DFT results

crystal; system; theory; remark; shift in adsorption energy vs. the clean surface (positive if weaker) [eV]
Mo(C6H6) adsorbed on O-precovered Mo(110) with 10.7 O atoms per nm²; surface cell area 1.12 nm²; rev-vdW-DF2; "this method missed its lab check on clean surfaces; the layer has a lower arrangement that the search missed; it binds differently on the clean surface"; 0.66